1. Sn2In3RhSc3 (P-62m): PBEsol+DMFT maximum PM-phase persistent d-shell moment 0.025 Bohr magnetons, highest instantaneous on-site magnetic moment of the d electrons 1.158 Bohr magnetons, quasiparticle mass enhancement factor m*/m_b 1.010